{"formula": "Ba2CeGaS5", "sg": "Cmc21, No. 36", "xc": "r2SCAN+rVV10", "mean Bader charge (Ba) [e]": 1.49, "mean Bader charge (Ce) [e]": 1.86, "mean Bader charge (Ga) [e]": 1.23, "mean Bader charge (S) [e]": -1.22}
{"formula": "La6SbSi2", "sg": "Immm, No. 71", "case": "121Sb Mössbauer spectroscopy", "xc": "r2SCAN", "mean isomer shift against InSb [mm/s]": 1.17}
{"formula": "Ag4BiF8", "sg": "R-3m, No. 166", "xc": "r2SCAN", "states at the Fermi level per eV per atom of its element (Ag 4d)": 0.93, "states at the Fermi level per eV per atom of its element (Bi 6s)": 0.002, "states at the Fermi level per eV per atom of its element (Bi 6p)": 0.005, "states at the Fermi level per eV per atom of its element (F 2p)": 0.23}
{"formula": "CoIr2La6Pd", "sg": "R3, No. 146", "case": "193Ir Mössbauer spectroscopy", "xc": "r2SCAN", "mean isomer shift against Ir metal [mm/s]": 3.48}